Simulation summary

GaFrSeS [P$\bar{1}$] | r2SCAN+rVV10 | distance to the next valence band: 0.01 eV
K3InBr4 [I4/mmm] | r2SCAN+rVV10 | distance to the next valence band: 2.40 eV
C$_{5}$H$_{6}$N$_{2}$S [C2/c] | r2SCAN+rVV10 | distance to the next valence band: 0.00 eV
francium beryllium fluoride FrBeF$_{3}$ [Pnma] | r2SCAN meta-GGA | distance to the next valence band: 0.00 eV
C$_{16}$H$_{16}$O$_{7}$ [Fdd2] | r2SCAN+rVV10 | distance to the next valence band: 0.00 eV
lead oxide PbO [P2$_{1}$2$_{1}$2$_{1}$] | r2SCAN meta-GGA | distance to the next valence band: 0.06 eV
potassium holmium bromide K$_{3}$HoBr$_{6}$ [P2$_{1}$/c] | r2SCAN+rVV10 | distance to the next valence band: 0.00 eV
barium gold phosphide Ba$_{2}$AuP [R$\bar{3}$m] | r2SCAN+rVV10 | distance to the next valence band: 0.00 eV
AcLa$_{3}$O$_{4}$Cl$_{4}$ [Pmm2] | r2SCAN meta-GGA | distance to the next valence band: 0.00 eV
C8H12BClN4Se2Zn [P-1] | r2SCAN+rVV10 | distance to the next valence band: 0.13 eV
NiNaPS$_{4}$ [I4/mcm] | r2SCAN meta-GGA | distance to the next valence band: 0.22 eV
lead aluminum sulfide PbAl$_{2}$S$_{4}$ [Cccm] | r2SCAN meta-GGA | distance to the next valence band: 0.08 eV
TiTl$_{2}$I$_{2}$Br$_{4}$ [I4/mmm] | r2SCAN+rVV10 | distance to the next valence band: 0.33 eV
Sr$_{3}$CoC$_{3}$N$_{3}$ [P6$_{3}$/m] | r2SCAN meta-GGA | distance to the next valence band: 0.00 eV
Ba2ThF8 [I4/mmm, #139] | r2SCAN meta-GGA | distance to the next valence band: 0.12 eV
C2H8NO3P [P212121] | r2SCAN+rVV10 | distance to the next valence band: 0.00 eV